Calculated properties

Within r²SCAN with HSE06 band edges, a CrW electrode on a-ZrO2 (remark: a learned potential made the glass; doubtful) is found to have a hole barrier of 3.795 eV.

a W3Rh electrode on a-HfSiO4 was studied in r²SCAN with HSE06 band edges (remark: a learned potential made the glass; doubtful), where its hole barrier equals 4.229 eV.